HSE06 ΔSCF on r2SCAN+rVV10 geometries gives a C atom (in C9H21O3Ti; bonded to H, O and 2 C; one of 3 alike) of the adsorbed product of the step O-H* + Ti(OiPr)4 → O-Ti(OiPr)3* + iPrOH on hydroxylated monoclinic ZrO2(001), with 7.5 bridging OH per nm² (coverage 0.93 per nm²) (remark: its lab check passed, but had no case like this; the product may have lower forms) a C 1s core-level binding energy (CLBE, from the surface's pre-adsorption vacuum level, aligned to one measured peak) of 291.42 eV.

r2SCAN+rVV10 predicts that the band of the N-H stretch of hydrogen-bonded NH2 bonded to Ga (one mode per cell) at the reacting site after the step N-H* + HfCl4 → N-HfCl3* + HCl on GaN(10-10) surface with each top-layer Ga capped by one NH2 and each top-layer N by one H (computational cell 1.0 nm² in area) (remark: the product may have lower forms) has a mean bond distance of the stretching bonds of 1.028 Å, a bond-parallel Cartesian force constant k∥ between the two bonded atoms of 36.1 eV/Å² and a H···N hydrogen-bond length of 2.11 Å.

LAK on r2SCAN geometries predicts that an O atom (bonded to 4 In at 2.15 to 2.29 Å) in In-Zn-O in the amorphous phase (In:Zn at. ratio 5:1) (no defects, quench #4) (remark: such values missed their lab check; a learned potential made the glass) has a C_Q(¹⁷O) of 0.90 MHz.

r2SCAN+rVV10 in VASP gives a single Ni adatom on Si(100)-(2×1), with one OH and one H on each dimer, and every OH on the same side of the row (remark: this method missed its lab check on barriers; the search for paths was incomplete; it lies within the top layers, so is no ordinary adatom; the saddle lies beneath the surface) an adatom migration barrier for hopping in the most favourable direction of 0.777 eV.

harmonic transition-state theory on RPBE//rev-vdW-DF2 predicts that the reaction CH2CHCH* → CHCHCH* + H* on Ir(100) has a log10(kf/s⁻¹) at 200 °C of 12.6, a log10(kf/s⁻¹) at 300 °C of 12.7, a log10(kf/s⁻¹) at 400 °C of 12.8 and a log10 kb (s⁻¹ per site, unit coverages) at 300 °C of 7.3.

HSE06 gives Pt on Li's site in ferroelectric LiTaO3 (space group R3c) (remark: spin-orbit coupling matters here, and is left out; less sure for a partly filled d or f shell; a charge may not be stable; the carriers may be the host's own; the host's gap is unsure) a (+5/+4) thermodynamic transition level above the valence band edge of 0.38 eV and a (+5/+4) thermodynamic transition level below the conduction band edge of 5.05 eV.

B3LYP-D4/C-PCM predicts that the third transition state in the aqueous cleavage of the Si-N bond of Si(NH2)2(OH)-N(SiH3)2 (a cluster model of silicon nitride) by F⁻ with NH4⁺ (3 further explicit waters, etchant at 1 mol/L, its parts already together, associative path; at this point: Si-O forms and H transfer) has a Si–N distance to the leaving group of 1.757 Å, a magnitude of the imaginary vibrational frequency of 82 cm⁻¹, a length of the forming Si–O bond of 2.669 Å and an angle between the forming bond and the leaving-group bond of 173 deg.

optB86b-vdW on r2SCAN geometries gives Os solute in HfC (space group Fm-3m) (chemical potentials bounded by the elemental phases or spontaneous vacancy formation, competing compounds not considered) (remark: the same calculation in r2SCAN missed its lab check; this route is in doubt) an activation energy for Hf-vacancy-mediated diffusion at equilibrium under Hf-rich conditions, referenced to the most stable site of 12.18 eV and an activation energy for Hf-vacancy-mediated diffusion at equilibrium under C-rich conditions, referenced to the most stable site of 10.76 eV.

HSE06 ΔSCF predicts that a Si atom (bonded to 3 O at 1.61 to 1.62 Å and 1 Si at 2.35 Å; bonded to the added O; 0.1 Å into the Si from the Si/SiO2 interface at the channel's upper face) at interstitial O (charge 0; 1.4 Å into the amorphous SiO2 from the Si/SiO2 interface at the channel's upper face) in a stack of (001) silicon with HfO2 over an interlayer of SiO2 (remark: atoms' shifts narrowly missed their lab check; one small model of the interface; atoms move off their sites; the frozen core made Si's shifts 12% too large in test molecules) has a ΔEB(Si 2p) relative to the same atom in the defect-free system of 0.43 eV.

HSE06 gives Y on the Al site next to Ge on the Al site in wurtzite AlN (charge 0, spin 1/2, about C1 symmetry, nucleus: Al with 4 N at 1.87 to 1.89 Å, 3.17 Å from the atom with the most spin) (remark: this charge is never the stable one) an aluminum-27 nuclear quadrupole coupling eQV_zz/h of 1.64 MHz, a nuclear quadrupole coupling asymmetry η of 0.29, a site spin magnetisation (Voronoi-cell integration) of 0.014 electrons, a s contribution to the site's PAW-sphere spin magnetisation of 0.003 electrons, a p-orbital spin population in the atom's PAW sphere of 0.004 electrons and an integrated d spin density inside the atomic PAW sphere of 0.002 electrons.

harmonic transition-state theory on r2SCAN+rVV10//rev-vdW-DF2 gives Al(CH3)Cl2* → Al(CH3)Cl* + Cl*, Al/Cu-terminated η2-CuAl(001), axes b < c < a (remark: the same calculation in rev-vdW-DF2 missed its lab check on barriers) a log10(kf/s⁻¹) at 200 °C of 5.5, a log10(kf/s⁻¹) at 300 °C of 6.9, a log10(kf/s⁻¹) at 400 °C of 7.8, a log10 kb (s⁻¹ per site, unit coverages) at 300 °C of 9.5 and a log₁₀ of the surface reaction probability per collision from the gas phase at 300 °C of 0.0.

r2SCAN+rVV10 gives the band of the antisymmetric Hf-O stretch of OH bonded to two Hf (3 modes per cell) at the reacting site after the step O-H* + HfCl4 → O-HfCl3* + HCl on hydroxylated monoclinic HfO2(001) (bridging OH density 7.6 nm⁻²) (computational cell 1.1 nm² in area) (remark: the product may have lower forms; less sure, as it couples to atoms that were held) a weight of the assigned motion in the band of 39 %.